Simulation summary

We ran MS2 on ZrTi3Ta2Ge4 (Amm2) and found that its average DOS within approximately ±0.4 eV of the Fermi level is 0.497 states/eV per atom.
When Bi3SbS2Te4 (Pm) is calculated with PET-OMAD-S+D3(BJ) (machine-learned potential) (remark: without LO-TO splitting), the top zone-centre optical mode is 223 1/cm.